Simulation summary

- AlIn2GaAs4 (space group P-42m), +1.6% uniaxial strain along [001], other dimensions held: r2SCAN lowest zone-center optical phonon frequency (negative if imaginary) 57.84 1/cm
- cubic ThO2, sheared by +3.6% between the [001] and [110] axes: r2SCAN lowest zone-center optical phonon frequency (negative if imaginary) 257.6 1/cm
- low quartz (SiO2), ε_biax = +2.4% in the (0001) plane: PBE (remark: doubtful) lowest zone-center optical phonon frequency (negative if imaginary) 71.67 1/cm
- AgO (space group #131), ε_biax = -1.6% in the (001) plane: PBE lowest zone-center optical phonon frequency (negative if imaginary) 109.4 1/cm
- YLuAl2O6 (space group #121), P = 20 GPa: PBE lowest zone-center optical phonon frequency (negative if imaginary) -180.6 1/cm
- Pb2HfTiO6 (space group #160): MACE-MPA-0 (machine-learned potential) lowest zone-center optical phonon frequency (negative if imaginary) -30.94 1/cm
- RbMg2AsSe (space group #119), ε_biax = -0.5% in the (001) plane: PET-OMAD-S+D3(BJ) (machine-learned potential) lowest zone-center optical phonon frequency (negative if imaginary) 23.62 1/cm
- L12 Pd3Sn (space group #221): PBEsol lowest zone-center optical phonon frequency (negative if imaginary) 112.8 1/cm
- MoSnS4 (space group #10): vdW-DF lowest zone-center optical phonon frequency (negative if imaginary) -88.93 1/cm
- ScCuSTe (space group #25), uniaxial strain ∥ [001]: -1%: PET-OMat-S (machine-learned potential) lowest zone-center optical phonon frequency (negative if imaginary) 84.50 1/cm
- ZrHfGe2S8 (space group #71): MACE-MPA-0 (machine-learned potential) lowest zone-center optical phonon frequency (negative if imaginary) 31.52 1/cm
- Cd4As2S (space group #156): PBEsol lowest zone-center optical phonon frequency (negative if imaginary) -26.09 1/cm
- HgIn2Se4 (space group #82), ε_biax = -0.75% in the (001) plane: PET-MAD-S 1.6 (machine-learned potential) lowest zone-center optical phonon frequency (negative if imaginary) 41.25 1/cm
- Ga3AlSb2As2 (space group Cm): PBE lowest zone-center optical phonon frequency (negative if imaginary) 49.40 1/cm
- LiCd2 (space group #191): PBEsol lowest zone-center optical phonon frequency (negative if imaginary) -33.50 1/cm
- ordered Sn0.25Si0.25Ge0.5 (space group #156), +2.4% uniaxial deformation along [11-20], cell otherwise fixed: PET-MAD-S 1.6+D3(BJ) (machine-learned potential) lowest zone-center optical phonon frequency (negative if imaginary) 42.40 1/cm